Computed values

AlCaSiH in P3m1, no. 156, at 300 K by r2SCAN meta-GGA -> 50% quantile of the κ_L-weighted phonon frequency distribution for a 100 nm grain size 114 1/cm, 90% quantile of the κ_L-weighted phonon frequency distribution for a 100 nm grain size 215 1/cm
MgMnGa4Se8 in P-4, at 600 K by r2SCAN+rVV10 -> 50% quantile of the κ_L-weighted phonon frequency distribution for a 100 nm grain size 42 1/cm, 90% quantile of the κ_L-weighted phonon frequency distribution for a 100 nm grain size 89 1/cm
La3(BO3)S3 in P-1, at 300 K by r2SCAN meta-GGA -> 50% quantile of the κ_L-weighted phonon frequency distribution for a 100 nm grain size 59 1/cm, 90% quantile of the κ_L-weighted phonon frequency distribution for a 100 nm grain size 136 1/cm
HfSrTe3 in C2/m, no. 12, at 600 K by r2SCAN+rVV10 -> 50% quantile of the κ_L-weighted phonon frequency distribution for a 100 nm grain size 31 1/cm, 90% quantile of the κ_L-weighted phonon frequency distribution for a 100 nm grain size 100 1/cm
SrPdVO5 in P-1, at 300 K by r2SCAN meta-GGA -> 50% quantile of the κ_L-weighted phonon frequency distribution for a 100 nm grain size 68 1/cm, 90% quantile of the κ_L-weighted phonon frequency distribution for a 100 nm grain size 297 1/cm
GdNaCl4 in P-1, no. 2, at 300 K by r2SCAN+rVV10 -> 50% quantile of the κ_L-weighted phonon frequency distribution for a 100 nm grain size 37 1/cm, 90% quantile of the κ_L-weighted phonon frequency distribution for a 100 nm grain size 179 1/cm
Er3CuGeS7 in P63, at 600 K by r2SCAN meta-GGA -> 50% quantile of the κ_L-weighted phonon frequency distribution for a 100 nm grain size 38 1/cm, 90% quantile of the κ_L-weighted phonon frequency distribution for a 100 nm grain size 85 1/cm
Na2KBO3 in Pmmn, no. 59, at 300 K by r2SCAN meta-GGA -> 50% quantile of the κ_L-weighted phonon frequency distribution for a 100 nm grain size 76 1/cm, 90% quantile of the κ_L-weighted phonon frequency distribution for a 100 nm grain size 227 1/cm
TiFeSbO6 in P42nm, no. 102, at 300 K by r2SCAN+U -> 50% quantile of the κ_L-weighted phonon frequency distribution for a 100 nm grain size 111 1/cm, 90% quantile of the κ_L-weighted phonon frequency distribution for a 100 nm grain size 283 1/cm
MgAl2O4 in P3m1, at 600 K by r2SCAN meta-GGA -> 50% quantile of the κ_L-weighted phonon frequency distribution for a 100 nm grain size 128 1/cm, 90% quantile of the κ_L-weighted phonon frequency distribution for a 100 nm grain size 274 1/cm
triclinic nickel(II) metavanadate, at 600 K by r2SCAN+U -> 50% quantile of the κ_L-weighted phonon frequency distribution for a 100 nm grain size 83 1/cm, 90% quantile of the κ_L-weighted phonon frequency distribution for a 100 nm grain size 298 1/cm
InPd2 in Pnma, no. 62, at 300 K by r2SCAN meta-GGA -> 50% quantile of the κ_L-weighted phonon frequency distribution for a 100 nm grain size 59 1/cm, 90% quantile of the κ_L-weighted phonon frequency distribution for a 100 nm grain size 136 1/cm